TiSi2N4 [I-42d] / HSE06 / calculated lowest direct bandgap 3.29 eV
TiO2 [C2] / HSE06 / calculated lowest direct bandgap 4.54 eV [lab value: TiO2 (anatase, I41/amd): smallest direct gap = 3.5 eV]